First-principles data

According to HSE06, the indium vacancy complexed with 3 H in the vicinity of the interface of amorphous Al₂O₃ with bixbyite-type In₂O₃(001) (3.7 Å into the bixbyite In2O3 from interface 1) (remark: one site in one model; this method missed its lab check) has a charge-transition level (+1/0) above the valence band edge of bixbyite In₂O₃ of 0.54 eV.